Calculations on Ir8AgPtCu2 (Imm2) with GAM yield an average volume per atom of 14 Å3/atom.
With PET-OMat-S (machine-learned potential), we obtain for TaNi2Zn (P4/mmm) an average volume per atom of 13 Å3/atom.